Simulation summary

[HSE06+D3] CoMoF7 (space group Imma): computed energy band gap = 2.4 eV
[DFT-r2SCAN] GdFe3Be2 (space group P6/mmm): computed energy band gap = 0.0 eV